First-principles data

WS [I41md], on the lattice of NbS
functional: PET-MAD-S 1.6 (machine-learned potential)
remark: without LO-TO splitting
top optical phonon: 322 cm-1